{"formula": "zirconium disilicide (010) [Cmcm] contact to BaAu2O4 (112) [I41/a]", "xc": "r2SCAN+rVV10 with HSE06 band edges", "remark": "this method failed a lab check: a barrier's change between two metals on one substrate", "Φ_Bn [eV]": 1.08, "Φ_Bp [eV]": 1.93}
{"formula": "ZrSi on c-BN(110)", "xc": "r2SCAN with HSE06 band edges", "remark": "this method failed its lab check", "Φ_Bn [eV]": 3.01, "Φ_Bp [eV]": 2.77}
{"formula": "zirconium monosilicide/gallium phosphide (001) contact", "xc": "r2SCAN with HSE06 band edges", "remark": "this method failed a lab check: a barrier's change between two contacts on one III–V crystal; this method failed a lab check: a barrier's change between two nitrides or other such compounds on Si or Ge", "Φ_Bn [eV]": 1.05, "Φ_Bp [eV]": 1.19}
{"formula": "Si→P substitution at the PdSi(001)/Si(111) junction interface", "case": "2D concentration of 1.3×10¹⁴ atoms per cm²", "xc": "r²SCAN", "remark": "a nearly equal site gives another shift; an idealized interface; this method failed its lab check", "electron barrier height [eV]": 0.57, "Schottky barrier height for holes [eV]": 0.21}
{"formula": "amorphous Al0.6Si0.4O1.7 on 4H-SiC", "xc": "r2SCAN with hybrid band edges", "remark": "a learned potential made the glass; this method failed a lab check: barrier for electrons", "conduction band discontinuity ΔE_c (positive if higher in Al0.6Si0.4O1.7) [eV]": 1.52}
{"formula": "europium/InAlAs2 (110) contact", "xc": "r2SCAN with HSE06 band edges", "remark": "this method failed a lab check: a barrier's change between two contacts on one III–V crystal; this method failed a lab check: a barrier's change between two nitrides or other such compounds on Si or Ge", "Φ_Bn [eV]": 0.52, "Φ_Bp [eV]": 0.84}
{"formula": "MoNi4/AlGaN2 (0001) contact", "xc": "r2SCAN with HSE06 band edges", "remark": "this method failed its lab check", "Φ_Bn [eV]": 2.12, "Φ_Bp [eV]": 2.06}
{"formula": "P-62m Pd2Si(0001) on P-3m1 MgO2H2(0001)", "xc": "r2SCAN+rVV10 with HSE06 band edges", "remark": "this method failed a lab check: a barrier's change between two metals on one substrate", "Φ_Bn [eV]": 4.40, "Φ_Bp [eV]": 2.14}
{"formula": "Gd3Si5 on AlGaN2(000-1)", "xc": "r2SCAN with HSE06 band edges", "remark": "this method failed its lab check; 4f levels left out", "Φ_Bn [eV]": 1.26, "Φ_Bp [eV]": 2.93}
{"formula": "Ti2Pd3/cadmium selenide (10-10) contact", "xc": "r2SCAN with HSE06 band edges", "remark": "this method failed its lab check", "Φ_Bn [eV]": -0.10, "Φ_Bp [eV]": 1.52}
{"formula": "Te in place of Si at the interface of NiSi(100) on Si(111)", "case": "1.3×10¹⁴ per cm²", "xc": "r²SCAN", "remark": "an idealized interface; this method failed its lab check", "electron barrier height [eV]": 0.29, "Schottky barrier height for holes [eV]": 0.48}
{"formula": "gold (001) on a monoclinic tungsten trioxide-type tungsten trioxide (010) substrate", "xc": "r2SCAN+rVV10 with HSE06 band edges", "Φ_Bn [eV]": 0.24}
{"formula": "Pnma Co2Si(101) on P-4m2 AlInAs2(100) [zincblende (110)]", "xc": "r2SCAN+rVV10 with HSE06 band edges", "remark": "this method failed a lab check: a barrier's change between two metals on one substrate", "Φ_Bn [eV]": 0.52, "Φ_Bp [eV]": 0.88}
{"formula": "rhenium (0001) on a wurtzite-type gallium nitride (11−20) substrate", "xc": "r2SCAN+rVV10 with HSE06 band edges", "Φ_Bn [eV]": 1.04, "lab value": "Re on GaN: Schottky barrier for electrons 1.06 eV (n-type, chemically cleaned, air-exposed, C-V)"}
{"formula": "Pbam Ru5Si3(010) on I4/mmm Sr2TiO4(001)", "xc": "r2SCAN+rVV10 with HSE06 band edges", "remark": "this method failed a lab check: a barrier's change between two metals on one substrate", "Φ_Bn [eV]": 0.19, "Φ_Bp [eV]": 3.34}
{"formula": "Co2FeAl (111) [Fm-3m] contact to zirconium diselenide (0001) [P-3m1]", "xc": "r2SCAN+rVV10 with HSE06 band edges", "remark": "this method failed a lab check: a barrier's change between two metals on one substrate", "Φ_Bn [eV]": 0.17, "Φ_Bp [eV]": 0.68}
{"formula": "nickel (100) [Fm-3m] contact to silicon disulfide (010) [Ibam]", "xc": "r2SCAN+rVV10 with HSE06 band edges", "remark": "this method failed a lab check: a barrier's change between two metals on one substrate", "Φ_Bn [eV]": 2.43, "Φ_Bp [eV]": 1.44}
{"formula": "vanadium disilicide/silicon (111) contact, with interfacial Bi", "xc": "r2SCAN with HSE06 band edges", "remark": "this method failed its lab check", "Φ_Bn [eV]": 0.43, "Φ_Bp [eV]": 0.69}
{"formula": "dimolybdenum boride (101) [I4/mcm] contact to ditellurium pentoxide (001) [P21]", "xc": "r2SCAN+rVV10 with HSE06 band edges", "remark": "this method failed a lab check: a barrier's change between two metals on one substrate", "Φ_Bn [eV]": 0.69, "Φ_Bp [eV]": 2.65}
{"formula": "Ge in place of Si at the interface of TiSi(001) on Si(111)", "case": "1.95×10¹⁴ per cm²", "xc": "HSE", "remark": "an idealized interface; the same calculation in r2SCAN failed its lab check", "electron barrier height [eV]": 0.34, "Schottky barrier height for holes [eV]": 0.81}
{"formula": "barium monosilicide/aluminum nitride (000-1) contact", "xc": "r2SCAN with HSE06 band edges", "remark": "this method failed its lab check", "Φ_Bn [eV]": 2.89, "Φ_Bp [eV]": 2.72}
{"formula": "zirconium trialuminide/germanium (110) contact", "xc": "r2SCAN with HSE06 band edges", "remark": "this method failed its lab check", "Φ_Bn [eV]": 0.34, "Φ_Bp [eV]": 0.31}
{"formula": "HfRh3/SiGe (001) contact", "xc": "r2SCAN with HSE06 band edges", "remark": "this method failed its lab check", "Φ_Bn [eV]": 0.74, "Φ_Bp [eV]": 0.30}
{"formula": "Pm-3m HfIr3(100) on I4/mmm Ba3In2O6(001)", "xc": "r2SCAN+rVV10 with HSE06 band edges", "remark": "this method failed a lab check: a barrier's change between two metals on one substrate", "Φ_Bn [eV]": -0.43, "Φ_Bp [eV]": 2.55}